{"formula": "gas-phase dissociative electron attachment e⁻ + Hf(NMe2)2(OMe) → Hf(NMe2)2⁻ + OCH3", "xc": "r2SCAN-D4//ωB97X-D3(BJ)", "remark": "not checked against measurements", "thermodynamic energy threshold E_thr at 0 K [eV]": 4.90}
{"formula": "gas-phase dissociative ionization e⁻ + Mg(OH)(OtBu) → Mg(OH)⁺ + OtBu + 2 e⁻", "xc": "ωB97M-V//ωB97X-D3(BJ)", "remark": "not checked against measurements", "thermodynamic energy threshold E_thr at 0 K [eV]": 11.49}
{"formula": "the gas-phase dissociative ionization e⁻ + ZrCp2Cl → ZrCpCl⁺ + Cp + 2 e⁻", "xc": "r2SCAN-D4//ωB97X-D3(BJ)", "remark": "not checked against measurements", "thermodynamic energy threshold E_thr at 0 K [eV]": 10.70}
{"formula": "appearance of Cl⁺ from gaseous LaCl3(PH3) under electron impact (co-products: LaCl2(PH3) + 2 e⁻)", "xc": "PBE0-D3(BJ)//ωB97X-D3(BJ)", "remark": "not checked against measurements", "thermodynamic energy threshold E_thr at 0 K [eV]": 18.31}
{"formula": "the gas-phase dissociative ionization e⁻ + TiCl3(SMe) → TiCl3⁺ + SMe + 2 e⁻", "xc": "ωB97M-V//ωB97X-D3(BJ)", "remark": "not checked against measurements", "thermodynamic energy threshold E_thr at 0 K [eV]": 11.60}
{"formula": "gas-phase dissociative ionization e⁻ + SiF4(NMe3) → SiF3(NMe3)⁺ + F + 2 e⁻", "xc": "B2GP-PLYP-D3(BJ)//ωB97X-D3(BJ)", "remark": "not checked against measurements", "thermodynamic energy threshold E_thr at 0 K [eV]": 11.53}
{"formula": "the gas-phase dissociative ionization e⁻ + AsClBr → AsCl + Br⁺ + 2 e⁻", "xc": "ωB97M-V//ωB97X-D3(BJ)", "remark": "not checked against measurements", "thermodynamic energy threshold E_thr at 0 K [eV]": 14.25}
{"formula": "gas-phase dissociative electron attachment e⁻ + RuCp → Ru⁻ + Cp", "xc": "ωB97M-V//ωB97X-D3(BJ)", "remark": "not checked against measurements; an atom's spin-orbit lowering may be too small", "thermodynamic energy threshold E_thr at 0 K [eV]": 2.38}
{"formula": "gas-phase dissociative electron attachment e⁻ + Cu(acac)(SMe2) → Cu(SMe2)⁻ (as loosely held pieces) + acac", "case": "acac: acetylacetonato", "xc": "B2GP-PLYP-D3(BJ)//ωB97X-D3(BJ)", "remark": "not checked against measurements; a ground state's spin is unsure", "thermodynamic energy threshold E_thr at 0 K [eV]": 3.59}
{"formula": "the gas-phase ion-pair formation e⁻ + MnCp(NH2) → MnCp⁺ + NH2⁻ + e⁻", "xc": "ωB97M-V//ωB97X-D3(BJ)", "remark": "not checked against measurements", "thermodynamic energy threshold E_thr at 0 K [eV]": 9.33}
{"formula": "gas-phase dissociative electron attachment e⁻ + WMe5 → WMe4⁻ + CH3", "xc": "B2GP-PLYP-D3(BJ)//ωB97X-D3(BJ)", "remark": "not checked against measurements", "thermodynamic energy threshold E_thr at 0 K [eV]": 1.64}
{"formula": "electron-induced dipolar dissociation of gaseous ScI2(OH) into ScI2⁺ and OH⁻", "xc": "PBE0-D3(BJ)//ωB97X-D3(BJ)", "remark": "not checked against measurements", "thermodynamic energy threshold E_thr at 0 K [eV]": 10.70}
{"formula": "the gas-phase dissociative ionization e⁻ + CHClI2 → CHI2 + Cl⁺ + 2 e⁻", "xc": "B2GP-PLYP-D3(BJ)//ωB97X-D3(BJ)", "remark": "this method's mean absolute error is over its lab check's limit", "thermodynamic energy threshold E_thr at 0 K [eV]": 15.95}
{"formula": "the gas-phase dissociative electron attachment e⁻ + Zn(iPr)2 → Zn(iPr) + iPr⁻", "xc": "ωB97M-V//ωB97X-D3(BJ)", "remark": "not checked against measurements", "thermodynamic energy threshold E_thr at 0 K [eV]": 2.81}
{"formula": "H⁻ formation from gaseous As2H4 by electron-induced ion-pair dissociation, leaving AsH2AsH⁺", "case": "parent molecule: diarsane", "xc": "PBE0-D3(BJ)//ωB97X-D3(BJ)", "remark": "not checked against measurements", "thermodynamic energy threshold E_thr at 0 K [eV]": 10.56}
{"formula": "gas-phase dissociative electron attachment e⁻ + AlH3(OMe2) → AlH2(OMe2) + H⁻", "xc": "r2SCAN-D4//ωB97X-D3(BJ)", "remark": "not checked against measurements", "thermodynamic energy threshold E_thr at 0 K [eV]": 2.88}
{"formula": "gas-phase dissociative electron attachment e⁻ + ZrCpF3 → ZrCpF2 + F⁻", "xc": "r2SCAN-D4//ωB97X-D3(BJ)", "remark": "not checked against measurements", "thermodynamic energy threshold E_thr at 0 K [eV]": 3.17}
{"formula": "dissociative (e,2e) ionization of gas-phase W(CO)(NO) to CO⁺ and neutral W(NO)", "xc": "r2SCAN-D4//ωB97X-D3(BJ)", "remark": "not checked against measurements; a ground state's spin is unsure", "thermodynamic energy threshold E_thr at 0 K [eV]": 15.78}
{"formula": "gas-phase dissociative ionization e⁻ + RuCp(SiH3)(CO) → RuCp(CO) + SiH3⁺ + 2 e⁻", "xc": "B2GP-PLYP-D3(BJ)//ωB97X-D3(BJ)", "remark": "not checked against measurements", "thermodynamic energy threshold E_thr at 0 K [eV]": 11.85}
{"formula": "gas-phase dissociative electron attachment e⁻ + Te(OH)(OiPr) → Te(OiPr)⁻ + OH", "xc": "B2GP-PLYP-D3(BJ)//ωB97X-D3(BJ)", "remark": "not checked against measurements", "thermodynamic energy threshold E_thr at 0 K [eV]": 1.00}
{"formula": "gas-phase dissociative electron attachment e⁻ + RhCp(C2H4)(CO) → Rh(C2H4)(CO)⁻ + Cp", "xc": "PBE0-D3(BJ)//ωB97X-D3(BJ)", "remark": "not checked against measurements", "thermodynamic energy threshold E_thr at 0 K [eV]": 2.00}
{"formula": "the gas-phase dissociative electron attachment e⁻ + SiMe2(CF3) → SiMe(CF3)⁻ + CH3", "xc": "ωB97M-V//ωB97X-D3(BJ)", "remark": "not checked against measurements", "thermodynamic energy threshold E_thr at 0 K [eV]": 1.34}
{"formula": "gas-phase ion-pair formation e⁻ + HfCl3(Me-amd) → HfCl3⁺ + Me-amd⁻ + e⁻", "case": "Me-amd: N,N'-dimethylacetamidinato", "xc": "r2SCAN-D4//ωB97X-D3(BJ)", "remark": "not checked against measurements", "thermodynamic energy threshold E_thr at 0 K [eV]": 11.15}
{"formula": "dissociative ionization of gas-phase SbO(OH) by electron impact to give Sb(OH)⁺ + O + 2e⁻", "xc": "r2SCAN-D4//ωB97X-D3(BJ)", "remark": "not checked against measurements", "thermodynamic energy threshold E_thr at 0 K [eV]": 12.92}
{"formula": "F⁻ formation from gaseous SbF4 by electron-induced ion-pair dissociation, leaving SbF3⁺", "xc": "r2SCAN-D4//ωB97X-D3(BJ)", "remark": "not checked against measurements", "thermodynamic energy threshold E_thr at 0 K [eV]": 10.40}
{"formula": "the gas-phase dissociative ionization e⁻ + Si(NH2)(OMe)2 → Si(NH2)(OMe) + OCH3⁺ (rearranged) + 2 e⁻", "xc": "CCSD(T)//ωB97X-D3(BJ)", "remark": "not checked against measurements", "thermodynamic energy threshold E_thr at 0 K [eV]": 9.95}
{"formula": "gas-phase dissociative ionization e⁻ + SnMe(NH2)2 → Sn(NH2)2 + CH3⁺ + 2 e⁻", "xc": "B2GP-PLYP-D3(BJ)//ωB97X-D3(BJ)", "remark": "not checked against measurements", "thermodynamic energy threshold E_thr at 0 K [eV]": 10.53}
{"formula": "gas-phase dissociative ionization e⁻ + InMe2(NC4H8) → InMe2⁺ + NC4H8 + 2 e⁻", "case": "ligand: pyrrolidino", "xc": "B2GP-PLYP-D3(BJ)//ωB97X-D3(BJ)", "remark": "not checked against measurements", "thermodynamic energy threshold E_thr at 0 K [eV]": 8.49}
{"formula": "reaction PdOBr(g) + e⁻ → PdO⁻(g) + Br(g)", "xc": "CCSD(T)//ωB97X-D3(BJ)", "remark": "not checked against measurements", "thermodynamic energy threshold E_thr at 0 K [eV]": 0.79}
{"formula": "gas-phase dissociative electron attachment e⁻ + AlMe(acac) → Al(acac)⁻ + CH3", "case": "acac: acetylacetonato", "xc": "r2SCAN-D4//ωB97X-D3(BJ)", "remark": "not checked against measurements", "thermodynamic energy threshold E_thr at 0 K [eV]": 1.21}
{"formula": "the gas-phase dissociative electron attachment e⁻ + IrCl2(OH) → IrCl(OH) + Cl⁻", "xc": "PBE0-D3(BJ)//ωB97X-D3(BJ)", "remark": "not checked against measurements; a ground state's spin is unsure", "thermodynamic energy threshold E_thr at 0 K [eV]": -0.73}
{"formula": "dissociative ionization of gas-phase RhCl(OH) by electron impact to give Rh(OH)⁺ + Cl + 2e⁻", "xc": "CCSD(T)//ωB97X-D3(BJ)", "remark": "not checked against measurements; a ground state's spin is unsure", "thermodynamic energy threshold E_thr at 0 K [eV]": 11.90}